Computed values

rhombohedral ZrSiC₂ (R3m) by PET-OMat-S (machine-learned potential) (remark: without LO-TO splitting) → ω_max(Γ) 750 1/cm
tetragonal Fe₂NiO₃ (iron nickel oxide) (I4/mmm) by PET-OMat-S (machine-learned potential) (remark: without LO-TO splitting) → ω_max(Γ) 459 1/cm
trigonal FeLiSSe (P3m1) by PET-OMat-S (machine-learned potential) (remark: without LO-TO splitting) → ω_max(Γ) 331 1/cm
orthorhombic Ni₂InSb (nickel indium antimonide) (Pmn2₁) by SevenNet-0 (machine-learned potential) (remark: without LO-TO splitting) → ω_max(Γ) 207 1/cm
ScVMnCo (P4mm) by DFT (PBEsol) (remark: without LO-TO splitting) → ω_max(Γ) 353 1/cm
tetragonal NiPtGeSi (P4mm) by DFT (PBEsol) (remark: without LO-TO splitting) → ω_max(Γ) 397 1/cm
orthorhombic HfZrAs₄ (hafnium zirconium arsenide) (Pmn2₁) by MACE-MPA-0 (machine-learned potential) (remark: without LO-TO splitting) → ω_max(Γ) 218 1/cm
trigonal LaAl₂Pb₂ intermetallic (P3̄m1) by DFT (PBE) (remark: without LO-TO splitting) → ω_max(Γ) 237 1/cm
orthorhombic Hf₂CSi (Pmn2₁) by PET-MAD-S 1.6 (machine-learned potential) (remark: without LO-TO splitting) → ω_max(Γ) 600 1/cm
tetragonal Ag₄TiS₄ (silver titanium sulfide) (I4̄2m) by PET-MAD-S 1.6 (machine-learned potential) (remark: without LO-TO splitting) → ω_max(Γ) 407 1/cm
rhombohedral InGa₄P₅ (indium gallium phosphide) (R3m) by DFT (PBEsol) (remark: without LO-TO splitting) → ω_max(Γ) 382 1/cm
rhombohedral LaScH₄ (lanthanum scandium hydride) (R3̄m) by PET-OMat-S (machine-learned potential) (remark: without LO-TO splitting) → ω_max(Γ) 1194 1/cm
monoclinic AgInI₄ (silver indium iodide) (P2/m) by PET-OMAD-S+D3(BJ) (machine-learned potential) (remark: without LO-TO splitting) → ω_max(Γ) 159 1/cm
rhombohedral Al₅P₃As₂ (R3m) by DFT (PBEsol) (remark: without LO-TO splitting) → ω_max(Γ) 459 1/cm
HfZrN2 (P-6m2) by DFT (PBEsol) (remark: without LO-TO splitting) → ω_max(Γ) 656 1/cm
trigonal VAlBi intermetallic (P3₁12) by SevenNet-0 (machine-learned potential) (remark: without LO-TO splitting) → ω_max(Γ) 244 1/cm
PdNiTe4 (C2/m) by SevenNet-l3i5 (machine-learned potential) (remark: without LO-TO splitting) → ω_max(Γ) 198 1/cm
orthorhombic CoAuSi₂ (cobalt gold silicide) (Pmn2₁) by SevenNet-l3i5 (machine-learned potential) (remark: without LO-TO splitting) → ω_max(Γ) 363 1/cm
TaNbAsP (Imm2) by PET-OMat-S (machine-learned potential) (remark: without LO-TO splitting) → ω_max(Γ) 367 1/cm
ZrMoN2 (P-6m2) by PET-OMat-S (machine-learned potential) (remark: without LO-TO splitting) → ω_max(Γ) 558 1/cm
rhombohedral GaInSSe (R3m) by PET-OMAD-S+D3(BJ) (machine-learned potential) (remark: without LO-TO splitting) → ω_max(Γ) 307 1/cm
trigonal Pb₃SSeTe (P3m1) by DFT (PBE) (remark: without LO-TO splitting) → ω_max(Γ) 181 1/cm
trigonal CrPtTe₄ (chromium platinum telluride) (P3̄m1) by DFT (PBEsol) (remark: without LO-TO splitting) → ω_max(Γ) 224 1/cm
TiSnSe4 (P2/m) by DFT-LDA (remark: without LO-TO splitting) → ω_max(Γ) 276 1/cm
orthorhombic ScVGe₂ (scandium vanadium germanide) (Pmn2₁) by PET-OMat-S (machine-learned potential) (remark: without LO-TO splitting) → ω_max(Γ) 278 1/cm
rhombohedral InGaS₃ (indium gallium sulfide) (R3c) by SevenNet-l3i5+D3(BJ) (machine-learned potential) (remark: without LO-TO splitting) → ω_max(Γ) 342 1/cm
trigonal TaNbN (tantalum niobium nitride) (P3m1) by PET-MAD-S 1.6 (machine-learned potential) (remark: without LO-TO splitting) → ω_max(Γ) 505 1/cm
cubic CoCu₂ intermetallic (Fm3̄m) by MEAM (force field) (remark: without LO-TO splitting) → ω_max(Γ) 275 1/cm
ScAlO3 (R3c) by SevenNet-l3i5 (machine-learned potential) (remark: without LO-TO splitting) → ω_max(Γ) 683 1/cm
monoclinic Ga₄InP₃As₂ (Cm) by DFT (PBEsol) (remark: without LO-TO splitting) → ω_max(Γ) 365 1/cm
monoclinic HfZrH₄ (hafnium zirconium hydride) (C2/m) by PET-MAD-S 1.6 (machine-learned potential) (remark: doubtful: it relaxed to a cell whose proportions differ from the given one's by over 8%; without LO-TO splitting) → ω_max(Γ) 1309 1/cm
Mg4ZnO5 (Immm) by rigid-ion Morse (force field) (remark: without LO-TO splitting) → ω_max(Γ) 677 1/cm